{"compound": "AlEt3 adsorbed on amorphous Al2O3 with 7.2 F per nm²", "system": "coverage 0.90 per nm², intact", "method": "r2SCAN+rVV10", "remark": "partly dissociated, with a bond stretched by over 18%; one small patch, and a learned potential made the glass; the surface is metastable, as it has a lower form; a bond of the surface opens", "shortest bond from adsorbate C to surface Al [Å]": 2.00, "shortest bond from adsorbate Al to surface F [Å]": 1.82, "largest change in Al-C bond length on adsorption [Å]": 0.459}
{"compound": "amorphous oxide with a metal composition of In:Ga:Zn = 5:1:6", "system": "Zn atom (neighbours O at 1.93, 1.96, 2.16 and 2.30 Å; H at 1.65 Å; nearest metal Zn at 2.95 Å; 1.65 Å from the defect) at an O vacancy holding two H (charge +2; as one H on metal and a hydroxyl; the missing O was bonded to 1 In and 3 Zn; nearest metals Zn at 1.8 Å, In at 2.0 Å, Zn at 2.4 Å, Zn at 2.4 Å and In at 3.6 Å)", "method": "r²SCAN", "remark": "not checked against measurements; a learned potential made the glass; includes a lasting rearrangement of the glass; without the cell's charged background, about 0.2 eV higher per unit of positive charge; with the core hole its sign may differ", "initial-state Zn 1s binding-energy shift (relative to its element's mean in the defect-free film) [eV]": 0.39, "initial-state Zn 1s binding-energy shift (relative to the same atom without the defect) [eV]": 0.73}
{"compound": "one Ni atom on suspended graphene with a C mono-vacancy under 4% tensile biaxial strain", "system": "where it lands", "method": "r2SCAN+rVV10", "remark": "this method missed its lab check", "distance from the sheet's mid-plane [Å]": 0.79}
{"compound": "TiO2 (anatase, 8 f.u. cell, 1 Hf in place of Ti)", "system": "(101) film at +2% biaxial strain, space group P1", "method": "LDA", "remark": "not checked against measurements", "calculated band gap [eV]": 2.17}
{"compound": "Cl interstitial in amorphous In-Ga-O (In:Ga = 2:1)", "system": "Fermi level at the conduction band minimum, against ½Cl2", "method": "HSE06", "remark": "a learned potential made the glass; not checked against measurements", "standard deviation over sites of the formation energy (charge -1) [eV]": 0.29}
{"compound": "gas-phase reaction Ge(OiPr)2 → Ge(OiPr) + OiPr", "method": "r2SCAN-D4//PBE0-D3(BJ)", "remark": "not checked against measurements", "bond dissociation enthalpy at 298 K [kJ/mol]": 376.2}
{"compound": "gaseous CoBr3⁺", "system": "rearranged, cation of: cobalt tribromide", "method": "ωB97M-V//ωB97X-D3(BJ)", "ground-state spin multiplicity": 4}
{"compound": "Σ3 (111)[1-10] symmetric tilt grain boundary in rock-salt MgO", "method": "r²SCAN", "shortest Mg-Mg distance [Å]": 2.55, "shortest Mg-O distance [Å]": 2.10, "shortest O-O distance [Å]": 2.97}
{"compound": "amorphous oxide with a metal composition of In:Ga:Zn = 3:1:2", "system": "In atom (with a share of the trapped electrons; neighbours O at 2.13, 2.14 and 2.26 Å; nearest metal Zn at 2.57 Å; 2.4 Å from the defect) at interstitial H (charge -1; as a hydroxyl; nearest metals In at 2.4 Å, In at 2.5 Å, Ga at 2.6 Å, Zn at 2.7 Å and Zn at 2.8 Å)", "method": "LAK ΔSCF on r2SCAN geometries", "remark": "not checked against measurements; a learned potential made the glass; metals trap two of the electrons, and in HSE06 such forms are almost never as stable as charge +1; without the cell's charged background, about 0.2 eV higher per unit of positive charge", "core-level In 3d binding-energy shift (relative to its element's mean in the defect-free film) [eV]": -0.21}
{"compound": "reaction Si(CH3)2(N(C(CH3)(NCH(CH3)2))(CH(CH3)2))* → Si(CH3)(N(C(CH3)(NCH(CH3)2))(CH(CH3)2))* + CH3* on Cu(111)", "method": "RPBE//rev-vdW-DF2", "remark": "a lower path, on which other bonds change too, may exist; the barrier may be too low, as DFT didn't follow the whole path", "activation barrier from the adsorbed reactant [eV]": 1.86}
{"compound": "bare Si(100), with buckled dimers (p(2×2))", "system": "C atom (bonded to H and 2 C; one of 2 alike) of intact adsorbed benzene, coverage 0.85 per nm²", "method": "HSE06 ΔSCF on r2SCAN+rVV10 geometries", "core-level C 1s binding energy (from the vacuum level of the adsorbate-free surface, calibrated to one measured line) [eV]": 289.09}
{"compound": "amorphous SiO2 with 4.1 OH per nm²", "system": "reaction O-[C3H9Si]* + InMe3 → O-InMe2* + [C3H9Si]Me (InMe3 = trimethylindium) at a full inhibitor layer of (dimethylamino)trimethylsilane (bound by SiMe3(NMe2) + H* → SiC3H9* + C2H7N; 2.8 per nm²), 1.45 nm² cell, gas at 10 Pa", "method": "transition-state theory on r2SCAN+rVV10", "remark": "not checked against measurements; one patch of a glass that a learned potential made; the slab has a lower form; with estimated vibrations", "log10 of the prefactor of the reaction from the adsorbed state in s⁻¹ (250 °C)": 9.5, "log10 of the rate constant of the reaction from the adsorbed state in s⁻¹ (250 °C)": -11.0}
{"compound": "glassy SiO_x at x = 1.5 (Si44O66 structural model)", "system": "reaction Si-Si + NH3 → Si-NH2 + H-Si of one molecule with one Si-Si bond, at one 2.36 Å bond picked for a low product, with the attacked Si bonded to 2 O and 2 Si, and the leaving Si to 2 O and 2 Si at angles of 97°, 115° and 117° to the bond", "method": "r2SCAN+rVV10", "remark": "the glass is a bond-switching model; other bonds change too", "zero-point correction to the transition-state energy (relative to the free gas and the empty glass) [eV]": -0.03}
{"compound": "OH-terminated m-HfO2(-111) (terminal OH: 2.3 nm⁻², bridging OH: 2.3 nm⁻²)", "system": "surface Hf atom (bonded to 6 O, and to N of the adsorbate; 1.8 Å below the adsorbate-free surface's top heavy atom) beside intact adsorbed HNMe2, coverage 0.76 per nm²", "method": "r2SCAN+rVV10", "shortest bond length Hf-O [Å]": 2.08, "longest bond length Hf-O [Å]": 2.25, "bond length Hf-N (to the adsorbate) [Å]": 2.43}
{"compound": "180° domain wall on (010) in polar orthorhombic (Pca21) Zr0.75Hf0.25O2", "system": "with the tetragonal pattern reversed and the polar layers in register, which is locally Pbca, cations ordered with one Hf in each 12-atom cell", "method": "HSE06 on r2SCAN+rVV10 geometries", "remark": "not checked against measurements", "calculated band gap (of a single domain, on the supercell's k-mesh) [eV]": 5.60, "calculated band gap (with the walls, on the supercell's k-mesh) [eV]": 5.54, "valence band edge relative to a single domain's [eV]": -0.01, "conduction band edge relative to a single domain's [eV]": -0.07}
{"compound": "transfer of one hydrogen atom from CH3CH(CH3)OH* to the surface, leaving CH3CH(CH2)OH*, on Ru(0001) initially covered with 1.9 EtCp groups/nm²", "system": "1.59 nm² cell", "method": "harmonic transition-state theory on rev-vdW-DF2", "remark": "this method missed its lab check on clean surfaces' barriers; any barrier to entering the layer is left out; may be too fast, as any rise to the separated fragments isn't counted", "log10 of the reaction probability per collision from the gas (300 °C, if the layer doesn't block it)": -4.8}